Calculations on LaMgCu in P-62m, No. 189 with phonons alone in PBEsol, at 300 K yield an electron mean free path at 300 K of 2.1 nm.